r2SCAN gives cubic Ti$_{4}$CuAg$_{11}$ (Pm$\bar{3}$m) (remark: doubtful: the cell and its end members may not have kept one structure) an energy of mixing ΔE$_{mix}$ (reference states: TiCu$_{3}$ and TiAg$_{3}$, both in space group Fm$\bar{3}$m) of 20.57 meV/atom.